Simulation summary

Crystal & Symmetry & System & Functional & Remark & Result \\
\hline
Bi$_{2}$SrZn$_{2}$ & P-3m1 & - & GGA-PBEsol & - & volume 28.4 Å³/atom \\
CdSTe$_{3}$Zn$_{3}$ & Cm & - & r²SCAN & - & static dielectric constant 10.6 \\
CuPbSeTe & Pmn2$_{1}$ & - & r²SCAN+rVV10 & - & calculated band gap 0.00 eV \\
GeSi$_{4}$ & I-4m2 & - & GGA-PBEsol & - & volume 20.5 Å³/atom \\
tin monocarbide & P4$_{2}$/mnm & +1% [001] uniaxial strain, lateral dimensions fixed & r²SCAN+D3(BJ)-ATM & doubtful & mean electronic relative permittivity 8.928; long-wavelength refractive index (mean over directions) 2.988 \\
Ca$_{2}$O$_{6}$TiZr & C2/m & using the Sr$_{2}$ZrTiO$_{6}$ cell parameters & GGA-PBEsol & - & calculated band gap 2.67 eV \\
PbSSeSn & R3m & - & r²SCAN+SOC & - & calculated band gap 0.19 eV \\
YAgTe2 & P-3m1 & - & HSE & - & calculated smallest direct gap 1.893 eV; hole mass (harmonic mean over directions) 0.248 m_e; shear modulus (Hill average) 17.96 GPa; Young's modulus (Hill average) 47.98 GPa; elastic constant C11 79.65 GPa; elastic constant C12 35.17 GPa \\
Ga$_{3}$In$_{4}$N$_{7}$ & R3m & - & r²SCAN & - & volume 13.8 Å³/atom \\
BrCl$_{2}$HRb$_{4}$ & P2/m & using the Cs$_{4}$HCl$_{2}$Br cell parameters & HSE & - & calculated band gap 3.81 eV \\
CdTe$_{5}$Zn$_{4}$ & R3m & - & GGA-PBEsol & - & formation energy -0.38 eV/atom \\
Hf$_{3}$NTa & Pm-3m & - & HSE & - & formation energy -0.72 eV/atom \\
AgPt$_{2}$SnSr & I-4m2 & - & GAM & - & calculated band gap 0.00 eV \\
antiperovskite Sc3InN & Pm-3m & -3.6% uniaxial strain along [110] & HISS & - & density of states within about 0.2 eV of the Fermi level 0.402 states/eV per atom; energy relative to the unstrained cell 17.85 meV/atom; uniaxial stress, positive in tension -9.326 GPa \\
PtCd2 & Cmcm & on the lattice of PtAg2 & r²SCAN & - & density of states within about 0.2 eV of the Fermi level 0.294 states/eV per atom; Drude plasma energy (mean over directions) 7.477 eV; resistivity times mean free path, ρλ (mean over directions) 9.934 10⁻¹⁶ Ω m² \\
Hf$_{2}$N$_{4}$TiV & Pmm2 & - & r²SCAN & - & density 9.963 g/cm³; mean distance to the nearest neighbour 2.160 Å; lattice constant a 3.145 Å; lattice constant b 4.402 Å; lattice constant c 6.162 Å; mean distance from the V site to its 6 nearest neighbours 2.196 Å \\